We ran DFT-r2SCAN on Ta2Mn3Ge (No. 194) and found that its total magnetic moment per atom is 0.0 μ_B/atom. We ran DFT-r2SCAN on Ba2ScCrN4 (No. 29) and found that its total magnetic moment per atom is 0.1 μ_B/atom. We ran DFT-r2SCAN on Ba3Y2P4 (No. 155) and found that its total magnetic moment per atom is 0.0 μ_B/atom. When MnGa(AsO4)2 (No. 82) is calculated with DFT-HSE06 (remark: the magnetic order is undecided), the total magnetic moment per atom is 0.3 μ_B/atom. We ran DFT-r2SCAN on Fe3Co2 (No. 139) and found that its total magnetic moment per atom is 2.5 μ_B/atom. We ran DFT-r2SCAN on Pd3Tl (No. 194) and found that its total magnetic moment per atom is 0.0 μ_B/atom. We ran r²SCAN+rVV10 on ordered Cs1.5Rb0.5PbSn (No. 195) and found that its total magnetic moment per atom is 0.0 μ_B/atom. When CoNb2N3 (P-62m) is calculated with DFT-r2SCAN (remark: the magnetic order is undecided), the total magnetic moment per atom is 0.3 μ_B/atom.